DFT results

* slab of hexagonal wurtzite AlN(0001) in contact on both sides with the (0001) surface of short-circuited ruthenium electrodes, 8 cation planes thick, hcp Ru strained to fit the film, abrupt single-domain model, with 1/3 H added for each outermost cation at its top interface, polarized away from the top interface: PBEsol with a finer k-mesh on r2SCAN+rVV10 geometries (remark: not checked against measurements; includes any change in the interface's reconstruction) ΔE relative to the stoichiometric interface, H2 reference at 0 K, uncorrected 0.19 eV per H added